head-to-tail 90° (101) domain wall in tetragonal PbTiO₃ containing a substitutional N_O defect, defect coordinates (0, 0.5, 0.5) referred to the nonpolar parent cell, charge q = -1, wall coverage of one defect per 89 Å²; r²SCAN on r²SCAN+rVV10 geometries (remark: not checked against measurements; the periodic cell distorts the wall's potential step; uncorrected for its images' field, which can attract the wall; a lower bound); overall energy barrier for the domain wall to pass the defect, easier direction: 0.167 eV; overall barrier to wall passage through the defect, higher-barrier direction: 0.247 eV
Y substituting for Hf at the 180° domain wall on (010) in ferroelectric orthorhombic (Pca2_1) Hf₀.₅Zr₀.₅O₂, tetragonal pattern kept, polar layers in register, cation planes ordered alternately along c, -2% biaxial strain transverse to the polar axis, charge -1, defect at (0, 0, 0) (non-polar parent cell), 1 defect per 53 Å² of wall, path with O staying inside its cation tetrahedron; r²SCAN+rVV10 (remark: not checked against measurements; the wall slides freely from some places; uncorrected for its images' field, which can attract the wall); overall energy barrier for the domain wall to pass the defect, easier direction: 0.463 eV; overall barrier to wall passage through the defect, higher-barrier direction: 0.563 eV